Computed values

ScInN2 (R-3m), Ge substituting for N, 1 in 14; DFT-PBEsol; lattice constant a: 3.327 Å; lattice constant c: 15.77 Å; mean distance from the doped site to its 6 nearest neighbours: 2.534 Å; change in volume per atom: 6.006 %